Simulation summary

[rev-vdW-DF2] CH2NH2* dissociation to CHNH2* + H* on the RuAl(110) surface exposing both Al and Ru: C-H bond length in the transition state (breaking bond) = 1.51 angstrom, modulus of the imaginary harmonic frequency of the transition structure on a rigid slab = 789 cm⁻¹, net atomic Bader charges summed over the adsorbate in the transition state = -0.35 e, zero-point energy correction to the forward activation energy = -0.15 eV
[rev-vdW-DF2] the reaction Ru(hfac)2(CO)2* → Ru(CF3C(O)CC(CF3)O)(hfac)(CO)2* + H* on Ru(0001) precovered with 3.8 NH per nm², 1.59 nm² cell, hfac: hexafluoroacetylacetonate: C-H bond length in the transition state (breaking bond) = 1.60 angstrom, modulus of the imaginary harmonic frequency of the transition structure on a rigid slab = 900 cm⁻¹, net atomic Bader charges summed over the adsorbate in the transition state = -2.11 e, zero-point energy correction to the forward activation energy = -0.17 eV
[rev-vdW-DF2] the reaction chd* → cyclo[CH2CHCHCHCHCH]* + H* on Ir(111) precovered with 1.9 (EtCp) per nm², 1.61 nm² cell, chd: 1,3-cyclohexadiene: C-H bond length in the transition state (breaking bond) = 1.47 angstrom, modulus of the imaginary harmonic frequency of the transition structure on a rigid slab = 752 cm⁻¹, net atomic Bader charges summed over the adsorbate in the transition state = -0.25 e, zero-point energy correction to the forward activation energy = -0.13 eV
[rev-vdW-DF2] the reaction Co(CH2CHCH2)(CO)3* → Co(CH2CHCH)(CO)3* + H* on Si-terminated CoSi2(111) precovered with 16.1 Si per nm², 1.49 nm² cell (remark: the barrier may be too low, as DFT didn't follow the whole path): C-H bond length in the transition state (breaking bond) = 1.71 angstrom, modulus of the imaginary harmonic frequency of the transition structure on a rigid slab = 629 cm⁻¹, net atomic Bader charges summed over the adsorbate in the transition state = -1.22 e, zero-point energy correction to the forward activation energy = -0.10 eV